| Compound | Symmetry | System | Theory | Remark | Result |
|---|---|---|---|---|---|
| silver oxide (AgO) | P4₂/mmc, No. 131 | - | r2SCAN + Boltzmann transport with electron-phonon scattering | this method missed its lab check | a-axis phonon-limited resistivity at 295 K 135 μΩ-cm; c-axis phonon-limited resistivity at 295 K 74.4 μΩ-cm; 295 K lattice-scattering resistivity ρ_ph (harmonic mean over the three principal axes) 106 μΩ-cm; phonon-limited electron mean free path at 295 K, calculated as ρλ divided by the phonon-limited resistivity 1.65 nm |
| ionizing electron–SnH₃(NiPr₂) collision in the gas phase that yields the SnH₃ cation, a neutral NiPr₂ fragment and 2 free electrons | - | - | PBE0-D3(BJ)//ωB97X-D3(BJ) | not checked against measurements | reaction threshold energy from thermochemistry at 0 K 9.99 eV |
| initially clean AlN(10-10) with 4.3 adsorbed HCl molecules per nm² | - | 0.93 nm² cell | HSE06//r2SCAN+rVV10 | - | ΔV_vac relative to the unmodified surface, referenced to the bulk-like potential in the slab interior 1.79 eV |
| SiH₃SiH₂ on the Si-terminated (111) facet of TiSi₂ (C54 structure) after preadsorption of 3.7 N(CH₃)₂ per nm² | - | 1.36 nm² cell | rev-vdW-DF2 | - | shortest bond from adsorbate Si to surface Si 2.33 Å; minimum adsorbate–surface Si–Ti distance 2.79 Å; minimum adsorbate–surface H–Ti distance 1.98 Å; d_max(Si-H) within the adsorbate 1.60 Å; adsorbate Si–Si bond length 2.35 Å |
| gas-phase dissociative electron attachment e⁻ + GeCl2(NEt2) → GeCl(NEt2)⁻ + Cl | - | - | ωB97M-V//ωB97X-D3(BJ) | not checked against measurements | reaction threshold energy from thermochemistry at 0 K 1.41 eV |
| aqueous-phase water attack on the phosphosilicate glass (PSG) model cluster PO(OH)₂-OSi(OH)₃ with rupture of the P–O bond | - | 3 further explicit waters, in pure water, associative path | ωB97M-V/SMD//B3LYP-D4 | this method missed its lab check | electronic energy of the exit-channel complex relative to the separated-reactant asymptote -62.9 kJ mol⁻¹ |
| gas-phase dissociative ionization e⁻ + Ru(allyl)I(CO)3 → Ru(allyl)(CO)3 + I⁺ + 2 e⁻ | - | - | PBE0-D3(BJ)//ωB97X-D3(BJ) | not checked against measurements; includes a large, rough spin-orbit shift | reaction threshold energy from thermochemistry at 0 K 12.80 eV |
| CH₃N* ⟶ CH₃* + N* at the Si-terminated (011) facet of IrSi (lattice constants b < a < c) | - | - | r2SCAN+rVV10//rev-vdW-DF2 | not checked against measurements | ΔE_r (each adsorbed species calculated separately) 0.10 eV |
| amorphous oxide with a metal composition of In:Ga:Zn = 1:2:1 | - | Ga atom (bonded to 4 O at 1.86 to 1.87 Å), defect-free, quenched sample 4 | DFT-r2SCAN | such values missed their lab check; a learned potential made the glass | ⁷¹Ga quadrupolar coupling constant C_Q -4.9 MHz; quadrupolar asymmetry 0.28 |
| gas-phase dissociative electron attachment e⁻ + HfCl3(NHtBu) → HfCl3 + NHtBu⁻ | - | - | PBE0-D3(BJ)//ωB97X-D3(BJ) | not checked against measurements | reaction threshold energy from thermochemistry at 0 K 3.83 eV |
| one Au atom on free-standing monolayer 1H-MoSe2 with two Se vacancies, one in each face and as close as they can be | - | - | rev-vdW-DF2 on r2SCAN+rVV10 geometries | not checked against measurements | energy barrier for passing through the monolayer from the landing site 2.31 eV |
| gas-phase dissociation InHMeCl → InHCl + CH3 | - | - | B2GP-PLYP-D3(BJ)//ωB97X-D3(BJ) | not checked against measurements | 0 K bond dissociation energy 2.63 eV |